bct Sn in No. 139 was studied in LAK, where its density of states within about 0.2 eV of the Fermi energy equals 0.529 states/eV per atom and its average Fermi velocity equals 15.33 10⁵ m/s.